DFT results

- Ti$_2$Ir$_3$Sn$_2$ (No. 160), (11$\bar{2}$0) surface plane, 6.6 Å slab: DFT-PBEsol work function 4.39 eV
- Ti4C2GeSn (P-6m2), (11-20) surface, 6.2 Å film: DFT-HSE06 work function 3.42 eV
- Rh$_3$Co$_4$ (No. 160), (11$\bar{2}$0) surface plane, 6.5 Å slab: vdW-DF-C09 work function 4.29 eV
- TiVO$_3$ (No. 11), (010) surface plane, 10.1 Å slab: DFT-r2SCAN (remark: doubtful) work function 3.40 eV
- Mg$_4$PtSi$_2$ (No. 166), (11$\bar{2}$0) surface plane, 4.4 Å slab: DFT-HSE06 work function 3.64 eV
- Pt$_2$NiAgAl$_6$ (No. 156), (11$\bar{2}$0) surface plane, 6.3 Å slab: DFT-r2SCAN work function 4.74 eV
- TiNb$_2$ (No. 63), (001) surface plane, 11.9 Å slab: DFT-PBEsol work function 4.61 eV
- RuTlOCl$_4$, $\mathrm{S_{Cl}}$ defect in a sheet, 1 out of 16: DFT-r2SCAN (remark: doubtful) work function 6.77 eV